Simulation summary

formula  space group  system  theory  E_strain [meV atom⁻¹]  uniaxial stress (tension positive) [GPa]
chalcopyrite zinc tin phosphide  No. 122  [001] axis strained uniaxially by -3%  SevenNet-0 (machine-learned potential)  3.380  -1.488